Calculated properties

Formula & Case & Functional & Remark & Result \\
\hline
amorphous ZnSnO3 & reaction Zn-O + H2O → Zn-OH + H-O of one molecule with one Zn-O bond, mean over 3 typical bonds & rev-vdW-DF2 on r2SCAN+rVV10 geometries & the same calculation in r2SCAN+rVV10 missed its lab check on reaction energies; a learned potential made the glass; the search is unsure in glasses with a metal; the search may have missed a lower form; at some sites the energy may include a settling of the glass & reaction energy (from the free gas and the empty glass, negative if favourable) 1.21 eV \\
Si0.5Ge0.5(100)-(2×1), with one Cl on each dimer atom & etch step (*Si)SiCl3 → *SiCl + SiCl2(g) (SiCl2 leaving; once the site has reacted with 2 Cl2), at the Si that starts bonded to Cl at 2.05, Cl at 2.05, Cl at 2.06 and Si at 2.46 Å, whose 2.06 Å bond breaks, whose 2.46 Å bond breaks, 1.22 nm² cell & HSE06-D3(BJ)//r2SCAN+rVV10 & not checked against measurements; includes the strain of a crowded layer; may include the relief of strain in an etched pit; one random arrangement of the alloy & reaction energy (to the adsorbed products, before desorption) 0.69 eV \\